Relaxed structures from a DFT study of ZnTe (F-43m); in tension along [110]

They can include metastable forms, forms that only their symmetry keeps from distorting, and reference structures, such as a clean host or a free molecule. Many lattices were held, and may come from another functional.

The crystal (ZnTe), relaxed in r2SCAN with its tensile strain held at 1% and its other strains free:
{"group": "Imm2", "cell": {"a": 4.324, "b": 4.368, "c": 6.083}, "sites": [["Te", "2b", 0, 0.5, 0.7508], ["Zn", "2a", 0, 0, 0.9992]]}

The crystal (ZnTe), relaxed in r2SCAN with its tensile strain held at 2.5% and its other strains free:
{"group": "Imm2", "cell": {"a": 4.323, "b": 4.433, "c": 6.033}, "sites": [["Te", "2b", 0, 0.5, 0.752], ["Zn", "2a", 0, 0, 0.998]]}

The crystal (ZnTe), relaxed in r2SCAN with its tensile strain held at 5% and its other strains free:
{"group": "Imm2", "cell": {"a": 4.326, "b": 4.541, "c": 5.945}, "sites": [["Te", "2b", 0, 0.5, 0.7537], ["Zn", "2a", 0, 0, 0.9963]]}

The crystal (ZnTe), relaxed in r2SCAN with its tensile strain held at 7.5% and its other strains free:
{"group": "Imm2", "cell": {"a": 4.33, "b": 4.649, "c": 5.851}, "sites": [["Te", "2b", 0, 0.5, 0.7551], ["Zn", "2a", 0, 0, 0.9949]]}

The crystal (ZnTe), relaxed in r2SCAN with its tensile strain held at 10% and its other strains free:
{"group": "Imm2", "cell": {"a": 4.329, "b": 4.757, "c": 5.765}, "sites": [["Te", "2b", 0, 0.5, 0.7567], ["Zn", "2a", 0, 0, 0.9933]]}

The crystal (ZnTe), relaxed in r2SCAN with its tensile strain held at 12.5% and its other strains free:
{"group": "Imm2", "cell": {"a": 4.337, "b": 4.865, "c": 5.66}, "sites": [["Te", "2b", 0, 0.5, 0.7579], ["Zn", "2a", 0, 0, 0.9921]]}

The crystal (ZnTe), relaxed in r2SCAN with its tensile strain held at 15% and its other strains free:
{"group": "Imm2", "cell": {"a": 4.345, "b": 4.973, "c": 5.563}, "sites": [["Te", "2b", 0, 0.5, 0.7591], ["Zn", "2a", 0, 0, 0.9909]]}

The crystal (ZnTe), relaxed in r2SCAN with its tensile strain held at 17.5% and its other strains free:
{"group": "Imm2", "cell": {"a": 4.348, "b": 5.081, "c": 5.462}, "sites": [["Te", "2b", 0, 0.5, 0.7603], ["Zn", "2a", 0, 0, 0.9897]]}

The crystal (ZnTe), relaxed in r2SCAN with its tensile strain held at 20% and its other strains free:
{"group": "Imm2", "cell": {"a": 4.356, "b": 5.19, "c": 5.357}, "sites": [["Te", "2b", 0, 0.5, 0.7616], ["Zn", "2a", 0, 0, 0.9884]]}

The crystal (ZnTe), relaxed in r2SCAN with its tensile strain held at 22.5% and its other strains free:
{"group": "Imm2", "cell": {"a": 4.363, "b": 5.298, "c": 5.243}, "sites": [["Te", "2b", 0, 0.5, 0.7629], ["Zn", "2a", 0, 0, 0.9871]]}

The crystal (ZnTe), relaxed in r2SCAN with its tensile strain held at 25% and its other strains free:
{"group": "Imm2", "cell": {"a": 4.368, "b": 5.406, "c": 5.14}, "sites": [["Te", "2b", 0, 0.5, 0.7644], ["Zn", "2a", 0, 0, 0.9856]]}

The crystal (ZnTe), relaxed in r2SCAN with its tensile strain held at 30% and its other strains free:
{"group": "Imm2", "cell": {"a": 4.37, "b": 5.622, "c": 4.929}, "sites": [["Te", "2b", 0, 0.5, 0.7678], ["Zn", "2a", 0, 0, 0.9822]]}

The crystal (ZnTe), relaxed in r2SCAN with its tensile strain held at 32.5% and its other strains free:
{"group": "Imm2", "cell": {"a": 4.368, "b": 5.73, "c": 4.831}, "sites": [["Te", "2b", 0, 0.5, 0.7697], ["Zn", "2a", 0, 0, 0.9803]]}

The crystal (ZnTe), relaxed in r2SCAN with its tensile strain held at 27.5% and its other strains free:
{"group": "Imm2", "cell": {"a": 4.367, "b": 5.514, "c": 5.039}, "sites": [["Te", "2b", 0, 0.5, 0.7658], ["Zn", "2a", 0, 0, 0.9842]]}

The crystal (ZnTe), relaxed in PBEsol with its tensile strain held at 1% and its other strains free:
{"group": "Imm2", "cell": {"a": 4.292, "b": 4.334, "c": 6.035}, "sites": [["Te", "2b", 0, 0.5, 0.7508], ["Zn", "2a", 0, 0, 0.9992]]}

The crystal (ZnTe), relaxed in PBEsol with its tensile strain held at 2.5% and its other strains free:
{"group": "Imm2", "cell": {"a": 4.29, "b": 4.399, "c": 5.985}, "sites": [["Te", "2b", 0, 0.5, 0.7521], ["Zn", "2a", 0, 0, 0.9979]]}

The crystal (ZnTe), relaxed in PBEsol with its tensile strain held at 5% and its other strains free:
{"group": "Imm2", "cell": {"a": 4.292, "b": 4.506, "c": 5.894}, "sites": [["Te", "2b", 0, 0.5, 0.754], ["Zn", "2a", 0, 0, 0.996]]}

The crystal (ZnTe), relaxed in PBEsol with its tensile strain held at 7.5% and its other strains free:
{"group": "Imm2", "cell": {"a": 4.293, "b": 4.613, "c": 5.801}, "sites": [["Te", "2b", 0, 0.5, 0.7559], ["Zn", "2a", 0, 0, 0.9941]]}

The crystal (ZnTe), relaxed in PBEsol with its tensile strain held at 10% and its other strains free:
{"group": "Imm2", "cell": {"a": 4.298, "b": 4.721, "c": 5.703}, "sites": [["Te", "2b", 0, 0.5, 0.7574], ["Zn", "2a", 0, 0, 0.9926]]}

The crystal (ZnTe), relaxed in PBEsol with its tensile strain held at 12.5% and its other strains free:
{"group": "Imm2", "cell": {"a": 4.304, "b": 4.828, "c": 5.602}, "sites": [["Te", "2b", 0, 0.5, 0.7589], ["Zn", "2a", 0, 0, 0.9911]]}

The crystal (ZnTe), relaxed in PBEsol with its tensile strain held at 15% and its other strains free:
{"group": "Imm2", "cell": {"a": 4.311, "b": 4.935, "c": 5.494}, "sites": [["Te", "2b", 0, 0.5, 0.7605], ["Zn", "2a", 0, 0, 0.9895]]}

The crystal (ZnTe), relaxed in PBEsol with its tensile strain held at 17.5% and its other strains free:
{"group": "Imm2", "cell": {"a": 4.319, "b": 5.042, "c": 5.379}, "sites": [["Te", "2b", 0, 0.5, 0.7621], ["Zn", "2a", 0, 0, 0.9879]]}

The crystal (ZnTe), relaxed in PBEsol with its tensile strain held at 20% and its other strains free:
{"group": "Imm2", "cell": {"a": 4.327, "b": 5.15, "c": 5.258}, "sites": [["Te", "2b", 0, 0.5, 0.764], ["Zn", "2a", 0, 0, 0.986]]}

The crystal (ZnTe), relaxed in PBEsol with its tensile strain held at 22.5% and its other strains free:
{"group": "Imm2", "cell": {"a": 4.335, "b": 5.257, "c": 5.13}, "sites": [["Te", "2b", 0, 0.5, 0.7661], ["Zn", "2a", 0, 0, 0.9839]]}

The crystal (ZnTe), relaxed in PBEsol with its tensile strain held at 30% and its other strains free:
{"group": "Imm2", "cell": {"a": 4.331, "b": 5.579, "c": 4.661}, "sites": [["Te", "2b", 0, 0.5, 0.7789], ["Zn", "2a", 0, 0, 0.9711]]}

The crystal (ZnTe), relaxed in PBEsol with its tensile strain held at 27.5% and its other strains free:
{"group": "Imm2", "cell": {"a": 4.342, "b": 5.472, "c": 4.84}, "sites": [["Te", "2b", 0, 0.5, 0.7725], ["Zn", "2a", 0, 0, 0.9775]]}

The crystal (ZnTe), relaxed in PBEsol with its tensile strain held at 25% and its other strains free:
{"group": "Imm2", "cell": {"a": 4.339, "b": 5.364, "c": 4.984}, "sites": [["Te", "2b", 0, 0.5, 0.7692], ["Zn", "2a", 0, 0, 0.9808]]}

The crystal (ZnTe), relaxed in PBEsol with its tensile strain held at 28.75% and its other strains free:
{"group": "Imm2", "cell": {"a": 4.337, "b": 5.525, "c": 4.757}, "sites": [["Te", "2b", 0, 0.5, 0.7752], ["Zn", "2a", 0, 0, 0.9748]]}

The crystal (ZnTe), relaxed in RPBE with its tensile strain held at 1% and its other strains free:
{"group": "Imm2", "cell": {"a": 4.426, "b": 4.475, "c": 6.237}, "sites": [["Te", "2b", 0, 0.5, 0.7508], ["Zn", "2a", 0, 0, 0.9992]]}

The crystal (ZnTe), relaxed in RPBE with its tensile strain held at 2.5% and its other strains free:
{"group": "Imm2", "cell": {"a": 4.429, "b": 4.541, "c": 6.187}, "sites": [["Te", "2a", 0, 0, 0.7517], ["Zn", "2b", 0, 0.5, 0.9983]]}

The crystal (ZnTe), relaxed in RPBE with its tensile strain held at 5% and its other strains free:
{"group": "Imm2", "cell": {"a": 4.43, "b": 4.652, "c": 6.11}, "sites": [["Te", "2b", 0, 0.5, 0.753], ["Zn", "2a", 0, 0, 0.997]]}

The crystal (ZnTe), relaxed in RPBE with its tensile strain held at 7.5% and its other strains free:
{"group": "Imm2", "cell": {"a": 4.43, "b": 4.763, "c": 6.029}, "sites": [["Te", "2a", 0, 0, 0.7542], ["Zn", "2b", 0, 0.5, 0.9958]]}

The crystal (ZnTe), relaxed in RPBE with its tensile strain held at 10% and its other strains free:
{"group": "Imm2", "cell": {"a": 4.43, "b": 4.874, "c": 5.951}, "sites": [["Te", "2a", 0, 0, 0.7552], ["Zn", "2b", 0, 0.5, 0.9948]]}

The crystal (ZnTe), relaxed in RPBE with its tensile strain held at 12.5% and its other strains free:
{"group": "Imm2", "cell": {"a": 4.432, "b": 4.984, "c": 5.872}, "sites": [["Te", "2b", 0, 0.5, 0.7559], ["Zn", "2a", 0, 0, 0.9941]]}

The crystal (ZnTe), relaxed in RPBE with its tensile strain held at 15% and its other strains free:
{"group": "Imm2", "cell": {"a": 4.435, "b": 5.095, "c": 5.793}, "sites": [["Te", "2a", 0, 0, 0.7566], ["Zn", "2b", 0, 0.5, 0.9934]]}

The crystal (ZnTe), relaxed in RPBE with its tensile strain held at 17.5% and its other strains free:
{"group": "Imm2", "cell": {"a": 4.437, "b": 5.206, "c": 5.713}, "sites": [["Te", "2b", 0, 0.5, 0.7571], ["Zn", "2a", 0, 0, 0.9929]]}

The crystal (ZnTe), relaxed in RPBE with its tensile strain held at 20% and its other strains free:
{"group": "Imm2", "cell": {"a": 4.441, "b": 5.317, "c": 5.637}, "sites": [["Te", "2a", 0, 0, 0.7574], ["Zn", "2b", 0, 0.5, 0.9926]]}

The crystal (ZnTe), relaxed in RPBE with its tensile strain held at 22.5% and its other strains free:
{"group": "Imm2", "cell": {"a": 4.443, "b": 5.427, "c": 5.564}, "sites": [["Te", "2b", 0, 0.5, 0.7577], ["Zn", "2a", 0, 0, 0.9923]]}

The crystal (ZnTe), relaxed in RPBE with its tensile strain held at 27.5% and its other strains free:
{"group": "Imm2", "cell": {"a": 4.447, "b": 5.649, "c": 5.427}, "sites": [["Te", "2a", 0, 0, 0.7578], ["Zn", "2b", 0, 0.5, 0.9922]]}

The crystal (ZnTe), relaxed in RPBE with its tensile strain held at 30% and its other strains free:
{"group": "Imm2", "cell": {"a": 4.452, "b": 5.76, "c": 5.365}, "sites": [["Te", "2b", 0, 0.5, 0.7577], ["Zn", "2a", 0, 0, 0.9923]]}

The crystal (ZnTe), relaxed in RPBE with its tensile strain held at 25% and its other strains free:
{"group": "Imm2", "cell": {"a": 4.445, "b": 5.538, "c": 5.506}, "sites": [["Te", "2a", 0, 0, 0.7575], ["Zn", "2b", 0, 0.5, 0.9925]]}
